a homonuclear pair of neutral iron atoms in isolation (lowest electronic state found, relative to the separate atoms) was studied in scalar-relativistic r2SCAN (remark: not checked against measurements), where its E_int at R = 0.6 Å equals 559.9 eV, its E_int at R = 0.7 Å equals 301.4 eV, its E_int at R = 0.8 Å equals 171.0 eV, its E_int at R = 0.9 Å equals 98.42 eV, its E_int at R = 1 Å equals 55.74 eV and its E_int at R = 1.1 Å equals 30.90 eV.